Simulation summary

Q: What does DD-PBE0 on HSE06 geometries give for a Ga antisite on the P site (Ga_P) in zinc blende GaP (F-43m, cubic) (charge +1, spin 3/2, about Td symmetry, nucleus: Ga with 4 Ga at 2.54 to 2.56 Å, part of the defect and with the most spin) (remark: the ground state is unsure; the isotropic part lacks core polarization)?
A: The ⁶⁹Ga isotropic hyperfine coupling is -98.2 MHz and the axial hyperfine coupling constant b of ⁶⁹Ga (with A∥ = a + 2b) is 0.00 MHz.

Q: What does PBEsol on HSE06 geometries give for the Mn-Be pair (Mn_Ga–Be_i) in wurtzite GaN (P6_3mc, hexagonal) (charge +2, spin 2, about Cs symmetry, nucleus: Ga with 4 N at 1.93 to 1.97 Å, 3.2 Å from the atom with the most spin, mean of 2 alike) (remark: the isotropic part lacks core polarization)?
A: The ⁶⁹Ga isotropic hyperfine coupling is 20.5 MHz and the axial hyperfine coupling constant b of ⁶⁹Ga (with A∥ = a + 2b) is 1.50 MHz.

Task: estimate the PBEsol on HSE06 geometries result for the Mg-Zn pair (Mg_Ga–Zn_Ga) in β-Ga2O3 (C2/m, monoclinic) (charge 0, spin 1, on the Ga site with 4 O at a mean 1.84 Å and the Ga site with 6 O at a mean 2.00 Å, about C1 symmetry, nucleus: Ga with 4 O at 1.81 to 1.89 Å, 1.89 Å from the atom with the most spin) (remark: the ground state is unsure; the isotropic part lacks core polarization).
Answer: ⁶⁹Ga isotropic hyperfine coupling -32.7 MHz and axial hyperfine coupling constant b of ⁶⁹Ga (with A∥ = a + 2b) -0.66 MHz

Q: What does DD-PBE0 on HSE06 geometries give for W in an interstitial position (W_i) in cubic GaAs (charge +2, spin 1, about C3v symmetry, nucleus: Ga with 4 As at 2.40 to 2.55 Å and 1 W at 2.56 Å, 2.56 Å from the atom with the most spin) (remark: the isotropic part lacks core polarization)?
A: The ⁶⁹Ga isotropic hyperfine coupling is -50.2 MHz and the axial hyperfine coupling constant b of ⁶⁹Ga (with A∥ = a + 2b) is -0.35 MHz.